DFT results

formula  symmetry  theory  field gradient Vzz (Pt) [×10²¹ V/m²]  field gradient's asymmetry (Pt)
tetragonal Sr2Ni3PtSn4  P-4m2  r²SCAN  6.70  0.00